Computed values

* loss of one H atom from adsorbed CH$_3$C to the Co/Si-terminated CoSi$_2$(110) surface, leaving CH$_2$C* and H*: RPBE//rev-vdW-DF2 (remark: not checked against measurements) reaction energy (each species adsorbed separately) 0.72 eV
* Ge(110) with a single hydrogen atom chemisorbed on each first-layer germanium atom, etch step (*Ge)(*GeH)GeBr2 → the surface without it + GeBr2(g) (GeBr2 leaving; once the site has reacted with 1 HBr), 1.36 nm² cell: HSE06-D3(BJ)//r2SCAN+rVV10 (remark: not checked against measurements) reaction energy (to the adsorbed products, before desorption) 0.21 eV
* CHCCHC* → CCHCC* + H* step on the (101) face of Al/Cu-terminated θ-CuAl$_2$: RPBE//rev-vdW-DF2 (remark: not checked against measurements) reaction energy (each species adsorbed separately) 0.48 eV
* Rh(1,5-cyclooctadiene)* → Rh(cyclo[CCH$_2$CH$_2$CHCHCH$_2$CH$_2$CH])* + H* on the Rh(100) surface, cod: 1,5-cyclooctadiene: rev-vdW-DF2 (remark: this method puts whole depositions too far uphill) reaction energy (each species adsorbed separately) -0.18 eV
* OH-terminated α-cristobalite SiO$_2$(101) with 4.9 OH nm⁻² as single silanols, reaction Mg-O-H* + Zr(NMe2)4 → Mg-O-Zr(NMe2)3* + HNMe2 (next cycle's ligand exchange; following O-H* + MgCp2 → O-Mg(C5H5)* + CpH and then O-Mg(C5H5)* + H2O → O-Mg(OH)* + CpH; the grafted Mg is bonded to two O and one OH of the surface), 1.63 nm² cell: RPBE//r2SCAN+rVV10 (remark: not checked against measurements; the starting surface has a lower form) reaction energy (from the separated reactants to the separated products) -1.11 eV, reaction energy (from the separated reactants to the adsorbed products, before desorption) -1.34 eV, desorption energy of the gaseous product 0.23 eV
* ($\bar{1}$11) surface of monoclinic HfO$_2$, hydroxylated with 2.3 terminal and 2.3 bridging OH plus 2.3 H$_2$O per nm², reaction O-H* + Hf(NEtMe)4 → O-Hf(NEtMe)3* + HNEtMe (first ligand exchange), 1.31 nm² cell: rev-vdW-DF2//r2SCAN+rVV10 (remark: not checked against measurements; other bonds change too) reaction energy (from the separated reactants to the separated products) -0.54 eV, desorption energy of the gaseous product 0.81 eV
* CCHCH$_2$CHC(ads) → CCHCHCHC(ads) + H(ads) on the Pt(111) surface: r2SCAN+rVV10//rev-vdW-DF2 (remark: not checked against measurements) reaction energy (each species adsorbed separately) 0.21 eV
* HCOOH(ad) → COOH(ad) + H(ad) on Cp/Ir(111) (Cp precoverage 1.9 × 10¹⁴ cm⁻²), 1.61 nm² cell: rev-vdW-DF2 (remark: not checked against measurements; the layer has a lower arrangement that the search missed) reaction energy (each species adsorbed separately) -0.86 eV
* reaction Hf(N(CH3)2)3(NH2)* + H* → Hf(N(CH3)2)2(NH2)* + HN(CH3)2* on Hf/N-terminated HfN(100): r2SCAN+rVV10//rev-vdW-DF2 (remark: this method puts whole depositions too far uphill) reaction energy (each species adsorbed separately) 1.30 eV
* RuAl(110) with 4.0 chlorine atoms per square nanometre on the terrace, etch step *RuCl2 + *Cl → RuCl3(g) (the Ru is an adatom, and takes Cl from the terrace), 1.00 nm² cell: rev-vdW-DF2//r2SCAN+rVV10 (remark: not checked against measurements; its electronic state is in doubt; r2SCAN+rVV10's magnetism here may be an artefact) reaction energy (to the adsorbed products, before desorption) 0.84 eV, reaction energy (to the adsorbed product in its lowest form found) 0.60 eV
* ZrF$_4$(100) in the β phase, ligand transfer F* + SiCl4 → Cl* + SiFCl3, which hands Cl to a top Zr atom (originally bonded to 6 F; already with 2 Cl in place of as many F), 1.54 nm² cell: rev-vdW-DF2//r2SCAN+rVV10 (remark: not checked against measurements; other bonds change too) reaction energy (from the separated reactants to the separated products) -0.24 eV
* bond cleavage in adsorbed CH$_3$CH$_2$CH$_2$C yielding CH$_3$CH$_2$CHC* + H* on the Mo/Si termination of tetragonal MoSi$_2$(110): rev-vdW-DF2 (remark: not checked against measurements) reaction energy (each species adsorbed separately) 0.42 eV
* the reaction CH3OH* → CH3O* + H* on Sc/Si-terminated ScSi(010) (axes c < a < b): RPBE//rev-vdW-DF2 (remark: not checked against measurements) reaction energy (each species adsorbed separately) -1.20 eV
* the reaction SiCl4* → SiCl3* + Cl* on Si-terminated Mo3Si(110) precovered with 4.4 Cl per nm², 1.35 nm² cell: rev-vdW-DF2 (remark: not checked against measurements) reaction energy (each species adsorbed separately) -1.33 eV
* the reaction SiH3Cl* → SiH3* + Cl* on Si-terminated NiSi2(111) precovered with 9.5 Cl per nm², 1.15 nm² cell: rev-vdW-DF2 (remark: not checked against measurements; the surface itself rearranges; the layer rearranges into a higher form than its reference, and a lower one may exist) reaction energy (each species adsorbed separately) 1.19 eV
* reaction Ni(tmeda)Cl2* → Ni(CH3N(CH3)CH2CHN(CH3)CH3)Cl2* + H* on Al-terminated NiAl(100), tmeda: tetramethylethylenediamine: RPBE//rev-vdW-DF2 (remark: this method puts whole depositions too far uphill; may be bound too weakly, as this method favours another spin) reaction energy (each species adsorbed separately) -0.16 eV
* loss of one Cl atom from adsorbed MoCl$_5$ to the Mo(321) surface, leaving MoCl$_4$* and Cl*, at a chlorine precoverage of 7.2 atoms per nm², 1.11 nm² cell: r2SCAN+rVV10//rev-vdW-DF2 (remark: this method puts whole depositions too far uphill; the layer rearranges into a higher form than its reference, and a lower one may exist; an adsorbed state may be short-lived; it may split as it lands) reaction energy (each species adsorbed separately) -2.11 eV
* the reaction AlBrCl2* → AlBrCl* + Cl* on Al-terminated D023-ZrAl3(110): rev-vdW-DF2 (remark: this method puts whole depositions too far uphill) reaction energy (each species adsorbed separately) -0.05 eV
* reaction SiH2Cl2* → SiHCl2* + H* on Si-terminated IrSi(011) (axes b < a < c) precovered with 4.4 PF3 per nm², 1.57 nm² cell: optB88-vdW//rev-vdW-DF2 (remark: not checked against measurements) reaction energy (each species adsorbed separately) 0.05 eV
* amorphous Si2N2O with 1.7 NH2, 3.4 OH and 3.4 NH per nm², reaction NH2* + H2S → SH* + NH3 (surface group's replacement), 1.18 nm² cell: RPBE//r2SCAN+rVV10 (remark: not checked against measurements; its edge-sharing tetrahedra may be unusually reactive; one patch of a glass that a learned potential made) reaction energy (from the separated reactants to the separated products) 0.02 eV
* SiCl$_3$CH$_3$* → SiCl$_2$CH$_3$* + Cl* on the Ni/Si-terminated NiSi(010) surface (lattice parameters b < a < c): r2SCAN+rVV10//rev-vdW-DF2 (remark: not checked against measurements) reaction energy (each species adsorbed separately) -1.31 eV
* surface reaction Ti(CH$_3$)Cl$_3$_ads + Al_ads → Ti(CH$_3$)Cl$_2$_ads + AlCl_ads on Al-terminated Al$_3$Ti(110): rev-vdW-DF2 (remark: this method puts whole depositions too far uphill) reaction energy (each species adsorbed separately) 0.11 eV
* the reaction MoO2Br2* → MoO2Br* + Br* on Si-terminated Mo5Si3(110): RPBE//rev-vdW-DF2 (remark: this method puts whole depositions too far uphill) reaction energy (each species adsorbed separately) -0.83 eV
* organosilicate glass (SiCOH) with CH3/Si = 1/3 (Si$_{30}$C$_{10}$O$_{55}$H$_{30}$ model), reaction Si-O + HBr → Si-Br + H-O of one molecule with one Si-O bond, at one 1.63 Å bond picked as typical, with the attacked Si bonded to 3 O and 1 C, and the leaving O to 2 Si at an angle of 144° to the bond: PBE0-D3(BJ) on r2SCAN+rVV10 geometries (remark: the same calculation in r2SCAN+rVV10 missed its lab check on reaction energies; the glass is a bond-switching model; the attacked bond doesn't fully break) reaction energy (from the free gas and the empty glass, negative if favourable) 1.07 eV
* amorphous Zn$_2$SiO$_4$ network, reaction Zn-O + H2 → Zn-H + H-O of one molecule with one Zn-O bond, mean over 3 typical bonds: PBE0-D3(BJ) on r2SCAN+rVV10 geometries (remark: the same calculation in r2SCAN+rVV10 missed its lab check on reaction energies; a learned potential made the glass; the search is unsure in glasses with a metal; reducing the cations instead may be far more favourable) reaction energy (from the free gas and the empty glass, negative if favourable) 1.38 eV
* Ti(CH$_3$)Cl$_3$ + SiH$_3$ → Ti(CH$_3$)Cl$_2$ + SiH$_3$Cl reaction with all species adsorbed on Si/Ti-terminated Ti$_5$Si$_3$(0001): r2SCAN+rVV10//rev-vdW-DF2 (remark: this method puts whole depositions too far uphill; run without spin, with rev-vdW-DF2's change with spin added; the program warned about an electronic state) reaction energy (each species adsorbed separately) -0.41 eV
* fragmentation of surface-bound SiIOCH$_3$ into CH$_3$O and SiI adsorbates on ZrSi$_2$(021) (Si as the terminating layer, unit cell edges c < a < b): RPBE//rev-vdW-DF2 (remark: not checked against measurements) reaction energy (each species adsorbed separately) -0.71 eV
* surface reaction CH$_3$CH$_2$I* → C$_2$H$_5$* + I* on the (0001) face of ruthenium at an initial methylcyclopentadienyl (MeCp) coverage of 1.9 nm⁻², 1.59 nm² cell: r2SCAN+rVV10//rev-vdW-DF2 (remark: not checked against measurements) reaction energy (each species adsorbed separately) -1.88 eV
* reaction Rh(PF3)* → Rh* + PF3* on Si-terminated MnP-type RhSi(011) (axes b < a < c) precovered with 15.2 Si per nm², 1.58 nm² cell: optB88-vdW//rev-vdW-DF2 (remark: this method puts whole depositions too far uphill) reaction energy (each species adsorbed separately) 1.42 eV
* reaction Rh(PF3)* → Rh* + PF3* on Al/Rh-terminated RhAl(110) precovered with 11.9 Al per nm², 1.01 nm² cell: rev-vdW-DF2 (remark: this method puts whole depositions too far uphill) reaction energy (each species adsorbed separately) 0.47 eV
* bare β-Si3N4(10-10), etch step CH2F2(g) → CH2F (on 1 N) + F (on 1 Si), with the surface's N-Si parted (CH2F2 breaking its C-F bond), 1.32 nm² cell: rev-vdW-DF2//r2SCAN+rVV10 (remark: not checked against measurements) reaction energy (from the separated reactants to the product) -4.62 eV
* reaction Ni(CH3CH(CH3)NCHCHNC(CH3)CH3)(iPr-dad)* → Ni(iPr-dad)* + CH3CH(CH3)NCHCHNC(CH3)CH3* on Ni(111), iPr-dad: 1,4-diisopropyl-1,4-diazabutadiene: RPBE//rev-vdW-DF2 (remark: this method puts whole depositions too far uphill; close to its periodic image, so may depend on the cell's size) reaction energy (each species adsorbed separately) -0.70 eV